DFT results

Formula & Space group & Method & Energy relative to the composition-weighted average of In$_2$Ga$_3$AlAs$_6$ and In$_2$B$_3$AlAs$_6$ in their Cm forms [meV/atom] \\
\hline
In2Ga2BAlAs6 & Cm & LDA & 9.110 \\